According to DD-r2SCAN, B on Si's site next to Mg on Si's site in 4H-SiC in P63mc (on the quasi-cubic site of Si and the quasi-cubic site of Si, net spin 3 μB at charge 0 and 2 μB at charge -1, in a metastable form at charge -1) (remark: the spin is unsure) has a generalized coordinate change ΔQ, charge states 0/-1 of 0.77 amu^½ Å and a ΔR_max between charge states 0 and -1 of 0.05 angstrom.